Compound & Space group & Method & Result \\
\hline
1T-CrS$_{2}$ & - & r²SCAN+rVV10 & energy barrier for interlayer sliding 7.45 meV/Å²; interlayer sliding barrier (at the harder gap if there are two) 7.45 meV/Å² \\
magnesium zirconium titanium carbide (Mg$_{2}$Zr$_{3}$TiC$_{2}$) & R3m & r²SCAN & incompressibility 93 GPa \\
Ba$_{24}$Mn$_{7}$GeO$_{40}$ & I$\bar{4}$m2 & r²SCAN+U & atomic volume 17 Å³/atom \\
thorutite (ThTi$_{2}$O$_{6}$) & - & HSE & theoretical energy gap 4.7 eV \\
CaMgSi$_{2}$N$_{4}$ & I$\bar{4}$ & r²SCAN & incompressibility 155 GPa \\
TaNb5C4 & C2/m & r²SCAN & atomic volume 13 Å³/atom \\
hafnium zirconium nitride (Hf$_{2}$ZrN) & C2/c & r²SCAN & incompressibility 153 GPa \\
Ba$_{3}$GeO$_{5}$ & I4/mcm & r²SCAN & formation enthalpy -2.7 eV atom⁻¹ \\